a-InGaZnO (In:Ga:Zn = 1:3:2), metal with a share of the trapped electrons at an O vacancy (charge 0) by HSE06 ΔSCF on r²SCAN geometries (remark: not checked against measurements; a learned potential made the glass) -> Ga 2p ⟨ΔE<sub>b</sub>⟩ over 23 Ga sites (zero at the mean Ga binding energy of the film without defects) -0.38 eV, minimum Ga 2p core-level binding-energy shift over 23 Ga sites (relative to the Ga mean in the defect-free film) -0.83 eV, Ga 2p core-level binding energy shift relative to the Ga average in the defect-free film (maximum over 23 sites where the atom is Ga) 0.28 eV, 1-standard-deviation spread of the Ga 2p XPS chemical shift over the 23 sites at which that atom is gallium 0.24 eV, In 3d ⟨ΔE<sub>b</sub>⟩ over 7 In sites (zero at the mean In binding energy of the film without defects) -0.32 eV, minimum In 3d core-level binding-energy shift over 7 In sites (relative to the In mean in the defect-free film) -0.69 eV
one adsorbed Ir atom at a B-type step (triangular microfacet) of Ir(111) with an alternating Ir–Al step edge by DFT-PBEsol (remark: the adatom is metastable, as it's lower once it enters or rearranges the surface; the added element's arrangement is assumed) -> adatom energy at the step bottom relative to the terrace -1.173 eV
InGaZnO<sub>4</sub> with an amorphous structure, O atom (bonded to 3 In and 1 Zn; 3.44 Å from the defect) at an O vacancy holding one H (charge -1; as H on metal; the missing O was bonded to 1 In, 2 Ga and 1 Zn; nearest metals Ga at 1.8 Å, Ga at 2.1 Å, In at 2.3 Å, Zn at 2.4 Å and In at 3.7 Å) by HSE06 on r²SCAN geometries (remark: such values missed their lab check; a learned potential made the glass; metals trap two of the electrons, and in HSE06 such forms are almost never as stable as charge +1) -> electric quadrupole coupling constant C_Q of the O-17 nucleus 3.15 MHz
bare Ru(0001), HfCl4 adsorbed on a full inhibitor layer of pivalic acid (bound by tBuCOOH → C5H9O2* + ½ H2; 3.8 per nm²), less one molecule per cell,, 1.57 nm² cell by transition-state theory on r²SCAN+rVV10 (remark: not checked against measurements; it binds more strongly between the inhibitors; with estimated vibrations) -> activation energy of non-dissociative desorption at 250 °C (Arrhenius) 0.44 eV, log10(A<sub>des</sub> / s⁻¹) for molecular desorption at 250 °C 16.5, base-10 logarithm of the rate constant for desorption of the intact molecule in s⁻¹ at 150 °C 11.2, base-10 logarithm of the rate constant for desorption of the intact molecule in s⁻¹ at 250 °C 12.2, base-10 logarithm of the rate constant for desorption of the intact molecule in s⁻¹ at 350 °C 12.9
[RuO<sub>2</sub>F<sub>2</sub>(H<sub>2</sub>O)] species in an aqueous medium, trigonal bipyramidal, triplet by B3LYP-D4/C-PCM with no outer waters -> O–H bond length for the most positively charged H 0.975 angstrom, zero-point vibrational energy (ZPVE) 94.5 kJ/mol, ligancy of Ru 5
Rh(CH<sub>2</sub>CHCHCH<sub>2</sub>) + O → Rh(CH<sub>2</sub>CHCCH<sub>2</sub>) + OH reaction with all species adsorbed on Rh(211) by optB88-vdW//rev-vdW-DF2 (remark: the same calculation in rev-vdW-DF2 missed its lab check) -> E<sub>a</sub> relative to separately adsorbed reactants 1.73 eV
the reaction AlBr2Cl* → AlBrCl* + Br* on Al/Sc-terminated Al3Sc(111) by r²SCAN+rVV10//rev-vdW-DF2 (remark: the same calculation in rev-vdW-DF2 missed its lab check) -> transition-state energy relative to the adsorbed reactant 0.14 eV, TS energy vs. gas-phase reactant -1.90 eV
gas-phase dissociative ionization e⁻ + InMe2(OAc) → InMe2 + OAc⁺ (rearranged) + 2 e⁻ by r²SCAN-D4//ωB97X-D3(BJ) (remark: not checked against measurements) -> thermochemical threshold at 0 K 12.24 eV
free-standing Hf<sub>0.5</sub>Zr<sub>0.5</sub>O<sub>2</sub> slab (parent phase: antipolar orthorhombic Pbca, orientation: (211), cation layers: 5), cations ordered in alternating Hf and Zr planes, 4 H<sub>2</sub>O added to each face of the 90 Å² surface cell, Miller indices for a 10.0 × 5.2 × 5.1 Å cell by LDA on r²SCAN+rVV10 geometries (remark: not checked against measurements) -> E − E<sub>ref</sub> (ref.: bulk monoclinic P21/c with isolated H<sub>2</sub>O at 0 K) 92.4 meV per cation, parent bulk phase energy with the monoclinic (P21/c) bulk set to zero 26.8 meV per cation
Si-N bond breaking by H2O, with assistance from H<sub>3</sub>PO<sub>4</sub>, in the water-solvated Si(NH<sub>2</sub>)<sub>3</sub>-N(CH<sub>3</sub>)SiH<sub>3</sub> cluster model of SiCN, extra explicit waters: 3, etchant: 1 M, mechanism: associative by r²SCAN-D4/SMD//B3LYP-D4 (remark: this method missed its lab check) -> G(reactant complex) − G(separated reactants) at 25 °C -30.7 kJ/mol, free energy of intermediate 1 (adduct) at 25 °C with respect to the separated reactants -37.9 kJ/mol, Gibbs free energy of TS2 (2 H transfers) relative to the separated reactants at 25 °C -34.3 kJ/mol, ΔG(IM2) relative to isolated reactants (adduct, T = 25 °C) -75.6 kJ/mol, G<sub>rel</sub> of the 3rd TS (2 H transfers, T = 25 °C, separated reactants as reference) -47.2 kJ/mol, Gibbs energy ΔG at 25 °C of the third intermediate (an adduct) referenced to infinitely separated reactants -47.0 kJ/mol
a-Ga-Zn-O (cation ratio Ga:Zn = 1:5), O atom (bonded to 4 Zn; 3.65 Å from the defect) at interstitial H (charge -1; as a hydroxyl; nearest metals Zn at 2.4 Å, Zn at 2.4 Å, Zn at 2.6 Å, Zn at 2.6 Å and Zn at 2.7 Å) by LAK on r²SCAN geometries (remark: such values missed their lab check; a learned potential made the glass; metals trap two of the electrons, and in HSE06 such forms are almost never as stable as charge +1; includes a lasting rearrangement of the glass; the sign means little, as η is near 1) -> electric quadrupole coupling constant C_Q of the O-17 nucleus 2.44 MHz
2×1 reconstruction of the clean Si(001) surface, reaction SbH3(g) → SbH2* + H* (dissociative adsorption; SbH2 goes to the Ge atom and H to the Si atom) at neighbouring atoms of two dimers in one row (bare Si and bare Ge), A = 2.36 nm² per surface cell by RPBE//r²SCAN+rVV10 (remark: not checked against measurements) -> energy of the product relative to the separated reactants -1.32 eV
bare Cu(111) surface, ordered monolayer of the thiol C12H26S (R-SH → RS* + ½ H2, R = dodecyl), coverage 5.21 molecules nm⁻², 2 per surface cell by optB88-vdW on rev-vdW-DF2 geometries (remark: not checked against measurements; without the metal adatoms that real thiolates bind) -> grafting energy per molecule from the vapour onto the ungrafted surface (favourable when negative) -2.44 eV
gaseous HfCl3(NHMe) by PBE0-D3(BJ) -> distance from the central Hf to the ligand Cl atom 2.321 angstrom, distance from the central Hf to the ligand N atom 1.973 angstrom, IAO charge on the central Hf 1.29 e, central-atom Hf charge from Bader charge analysis 2.43 e
e + CF<sub>3</sub>CH<sub>2</sub>OCF<sub>2</sub>CHF<sub>2</sub> → F + CHF<sub>2</sub>CFOCH<sub>2</sub>CF<sub>3</sub>+ + 2e (dissociative ionization, gas phase), parent molecule: 1,1,2,2-tetrafluoroethyl 2,2,2-trifluoroethyl ether by ωB97M-V//ωB97X-D3(BJ) -> thermochemical threshold at 0 K 12.76 eV
single Cu atom on free-standing ML 1H-MoS<sub>2</sub> with one empty S column, relaxed adsorbed position, 79 atoms per periodic cell of the sheet by r²SCAN+rVV10 -> E<sub>HOMO</sub> vs. vacuum level on the side with the atom -5.15 eV, lowest unoccupied molecular orbital (LUMO) energy with respect to the vacuum on the atom's side of the sheet -4.62 eV